DFT results

SrCa2Hg3 (space group #164) was studied in DFT (PBE), where its density of states N(E) averaged over approximately EF ± 0.4 eV equals 0.617 states/eV per atom.

Within DFT (PBEsol), Pt3Au (space group Cmmm) is found to have a density of states N(E) averaged over approximately EF ± 0.4 eV of 1.083 states/eV per atom.

Ga2PSb (space group #156) was studied in PBE+D3(BJ), where its density of states N(E) averaged over approximately EF ± 0.4 eV equals 0.080 states/eV per atom.

Within GFN1-xTB (tight binding), a neutral Si-on-C antisite in Si7C (space group P-4m2) (32-atom cell) is found to have a density of states N(E) averaged over approximately EF ± 0.4 eV of 0.103 states/eV per atom.

Mn-site vanadium in MnB2 (space group #191) (1 in 8) was studied in revTPSS, where its density of states N(E) averaged over approximately EF ± 0.4 eV equals 0.303 states/eV per atom, its spin polarisation near the Fermi level equals -23.69 %, its total magnetic moment per cell equals 1.431 μB and its largest single-site spin moment (m_max) equals 2.336 μB.

A neutral vacancy on the Ge sublattice (site 3 of 9) in SnGe9 (space group #8) (30-atom cell) was studied in DFT (r2SCAN), where its density of states N(E) averaged over approximately EF ± 0.4 eV equals 0.177 states/eV per atom.

Within DFT-LDA, Si-site Al (next to 4 Hf, 2 Si and 3 Ti) in HfTiSi2 (space group #11) (12.5% Al) is found to have a density of states N(E) averaged over approximately EF ± 0.4 eV of 0.409 states/eV per atom.

Within rev-vdW-DF2, W4As4I3Br (space group Pm) is found to have a density of states N(E) averaged over approximately EF ± 0.4 eV of 0.485 states/eV per atom and an energy of mixing ΔE_mix (reference states: WAsI and WAsBr, both in space group Pm) of -7.345 meV atom⁻¹.

Within DFT (PBEsol), Ru-site Ni in RuCoSi (space group #189) (16.7% Ni) is found to have a density of states N(E) averaged over approximately EF ± 0.4 eV of 1.082 states/eV per atom, a spin polarisation near the Fermi level of -20.80 % and a largest single-site spin moment (m_max) of 1.005 μB.

Within revPBE, Te substituting for P (site 2 of 4) in GaAl5As2P4 (space group Cm) (1 in 12) is found to have a density of states N(E) averaged over approximately EF ± 0.4 eV of 0.202 states/eV per atom.

Se-site As (site 2 of 3) in Ti2SSe3 (space group #156) (1 in 12) was studied in r2SCAN+D3(BJ), where its density of states N(E) averaged over approximately EF ± 0.4 eV equals 0.276 states/eV per atom.

Within DFT (PBE), a neutral H interstitial in ZrN (space group #194) (36-atom cell) is found to have a density of states N(E) averaged over approximately EF ± 0.4 eV of 0.261 states/eV per atom.

Within DFT (PBEsol), PtPdNi2Si2Ge2 (space group #6) is found to have a density of states N(E) averaged over approximately EF ± 0.4 eV of 0.269 states/eV per atom and an energy of mixing ΔE_mix (reference states: PtPdNi2Si4 and PtPdNi2Ge4, both in space group Pm) of 24.06 meV atom⁻¹.

Te-site P (site 2 of 4) in a sheet of WMoTe4 (6.25% P) was studied in DFT (PBE), where its density of states N(E) averaged over approximately EF ± 0.4 eV equals 0.277 states/eV per atom.

S-site P (site 2 of 3) in LiTi3S6 (space group #164) (1 in 18) was studied in PBE+D3(BJ), where its density of states N(E) averaged over approximately EF ± 0.4 eV equals 0.386 states/eV per atom.

Within DFT (r2SCAN), LaTi3Si4 (space group #6) is found to have a density of states N(E) averaged over approximately EF ± 0.4 eV of 0.577 states/eV per atom.

Ga substituting for Al (next to 3 Al and 8 Cu) in eta2-AlCu (space group C2/m) (10% Ga) was studied in DFT-LDA, where its density of states N(E) averaged over approximately EF ± 0.4 eV equals 0.214 states/eV per atom.

Pt5Rh3 (space group I4/mmm) was studied in DFT-LDA (remark: doubtful: the average over energy may be far from the value at the Fermi level itself, and can even change the other way), where its density of states N(E) averaged over approximately EF ± 0.4 eV equals 1.552 states/eV per atom.

Ti-site vanadium in TiNb2N3 (space group #11) (1 in 4) was studied in DFT (PBEsol), where its density of states N(E) averaged over approximately EF ± 0.4 eV equals 0.354 states/eV per atom.

A neutral vacancy on the Si sublattice in ZrMoSi (space group #69) (24-atom cell) was studied in DFT (PBE), where its density of states N(E) averaged over approximately EF ± 0.4 eV equals 0.777 states/eV per atom.

PtCuAl4 (space group I422) was studied in PW91, where its density of states N(E) averaged over approximately EF ± 0.4 eV equals 0.365 states/eV per atom.

SiGe7 (space group #146) was studied in DFT (PBE), where its density of states N(E) averaged over approximately EF ± 0.4 eV equals 0.137 states/eV per atom and its mixing energy relative to Ge and Si in the R-3 structure equals 12.34 meV atom⁻¹.

Within PBE+D3(BJ), a neutral W-on-Ta antisite in TaWS3Se (space group P3m1) (24-atom cell) (remark: doubtful) is found to have a density of states N(E) averaged over approximately EF ± 0.4 eV of 0.286 states/eV per atom.

Within DFT (PBEsol), As substituting for Si in NiSi2 (space group Fm-3m) (1 in 16) is found to have a density of states N(E) averaged over approximately EF ± 0.4 eV of 0.285 states/eV per atom.

Within optB88-vdW, S-site As (site 2 of 2) in Hf2SSeTe2 (space group #8) (1 in 4) is found to have a density of states N(E) averaged over approximately EF ± 0.4 eV of 0.200 states/eV per atom.

Nb-site Bi in Ba3ZrNb2O9 (space group #164) (16.7% Bi) was studied in DFT (PBEsol), where its density of states N(E) averaged over approximately EF ± 0.4 eV equals 0.185 states/eV per atom.

Within DFT (PBE), a neutral N antisite on the C site in Ti2CN (space group #123) (32-atom cell) is found to have a density of states N(E) averaged over approximately EF ± 0.4 eV of 0.323 states/eV per atom.

A neutral vacancy on the Pt sublattice in BaPtP (space group #198) (24-atom cell) was studied in DFT (PBE), where its density of states N(E) averaged over approximately EF ± 0.4 eV equals 0.393 states/eV per atom.

Within DFT (PBEsol), InVO3 (space group #161) is found to have a density of states N(E) averaged over approximately EF ± 0.4 eV of 0.516 states/eV per atom, a spin polarisation near the Fermi level of 95.64 % and a largest single-site spin moment (m_max) of 1.793 μB.

Within rVV10, MoP (space group #156) is found to have a density of states N(E) averaged over approximately EF ± 0.4 eV of 0.387 states/eV per atom.

MgMn (space group #221) was studied in optB88-vdW, where its density of states N(E) averaged over approximately EF ± 0.4 eV equals 0.964 states/eV per atom and its largest single-site spin moment (m_max) equals 3.555 μB.

Within GFN1-xTB (tight binding), Si6Ge5Sn (space group #156) is found to have a density of states N(E) averaged over approximately EF ± 0.4 eV of 0.093 states/eV per atom.